DFT results

[PBEsol on HSE06 geometries] monoclinic ZrO2 [P21/c], Ga on Zr's site next to Ta on Zr's site, charge +1, spin 1/2, about C1 symmetry, nucleus: Zr with 7 O at 2.04 to 2.30 Å, 2.3 Å from the atom with the most spin (remark: a lower, rearranged state exists): quadrupole coupling eQVzz/h of ⁹¹Zr = -23.2 MHz, net spin on the atom (in its Voronoi cell) = -0.010 electrons